Calculated properties

Compound; Case; Theory; Remark; Valence band maximum below the vacuum level [eV]
ordered Hf0.5Zr0.5S2; 2D sheet; HSE06@PBE; -; 6.89
zirconium disulfide; 2D sheet, +2% uniaxial strain along a shortest lattice vector; DFT-r2SCAN; -; 6.79
SnSSe; 2D sheet; DFT-PBEsol; doubtful; 5.87
Au2MgSiS4; 2D sheet; DFT-PBEsol; -; 5.37
PtZrTiS6; sheet, +3% biaxial strain in its plane; RPBE; -; 6.31
ScAsSe2Te; sheet; DFT-PBEsol; doubtful; 6.26
ordered W0.5Mo0.5Te2; 2D sheet; optB88-vdW; -; 4.90
copper aluminum ditelluride; 2D sheet, +6% uniaxial strain in its plane, at right angles to a shortest lattice vector; optB88-vdW; -; 4.60
ordered W0.5Mo0.5O3; 2D sheet; DFT-PBEsol; doubtful; 8.17
Ge2PBr; 2D sheet, +1.2% biaxial strain in its plane; DFT (LDA); -; 5.88
Sb2Se2Te; 2D sheet; HSE06+D3(BJ); doubtful: the step to a band edge, which was taken from another method's bands, may not hold here; 5.70
BiSbSe2Te; 2D sheet, +2.25% biaxial strain in its plane; DFT-PBEsol; -; 5.75